* free monolayer of h-BN, recoil ejection of N from the surface, kick along the outward normal to the N atom, which has 3 N-B bonds to the surface and is outermost, 4.06 nm² cell at 0 K: r2SCAN molecular dynamics (remark: not checked against measurements) estimated outward kinetic energy of the ejected N atom after a recoil of 20.66 eV 1.25 eV, estimated outward kinetic energy of the ejected N atom after a recoil of 21.55 eV 3.14 eV, estimated outward kinetic energy of the ejected N atom after a recoil of 23.46 eV 6.11 eV